Li2ZnSiO4 (space group Pmn21)
functional: DFT (r2SCAN)
remark: signs depend on the cell's orientation
d15: 6.2 pC/N
d24: 6.4 pC/N
d31: 2.5 pC/N
d32: 4.0 pC/N
d33: -6.6 pC/N

ordered Hg0.25Zn0.75Te (space group #31)
functional: r2SCAN+rVV10 and r2SCAN
remark: signs depend on the cell's orientation
d15: -2.3 pC/N
d24: -2.2 pC/N
d31: -0.5 pC/N
d32: -0.4 pC/N
d33: -0.1 pC/N

zinc telluride (space group #181)
functional: r2SCAN+rVV10 and r2SCAN
remark: signs depend on the cell's orientation
d14: 15.1 pC/N

BaCoRhO6 (space group P1)
functional: r2SCAN+U and HSE06
remark: signs depend on the cell's orientation
d31: 2.1 pC/N
d32: -2.3 pC/N
d33: 0.6 pC/N
d34: 0.4 pC/N
d35: -2.3 pC/N
d36: -1.4 pC/N

FeIn2TeSe3 (space group #1)
functional: r2SCAN+rVV10 and PBEsol+U
remark: signs depend on the cell's orientation
d31: -1.7 pC/N
d32: 0.8 pC/N
d33: 0.5 pC/N
d34: -0.7 pC/N
d35: -1.5 pC/N
d36: 7.4 pC/N

CoZrSbO6 (space group #102)
functional: r2SCAN+U and HSE06
remark: signs depend on the cell's orientation
d15: -4.4 pC/N
d31: -1.5 pC/N
d33: 1.3 pC/N

AgInAl4Te8 (space group #5)
functional: r2SCAN+rVV10 and r2SCAN
remark: signs depend on the cell's orientation
d14: -0.6 pC/N
d16: 3.6 pC/N
d21: 2.8 pC/N
d22: -1.3 pC/N
d23: -1.8 pC/N
d25: -1.5 pC/N

Cu2CdSiTeS3 (space group #8)
functional: DFT (r2SCAN)
remark: signs depend on the cell's orientation
d31: 0.3 pC/N
d32: -3.3 pC/N
d33: 3.5 pC/N
d35: -1.8 pC/N